Calculated properties

We ran BLYP on the (11-20) surface of LiNiOS [P3m1] (6.0 Å film) and found that its density of states within about 0.2 eV of the Fermi energy is 0.697 states/eV per atom.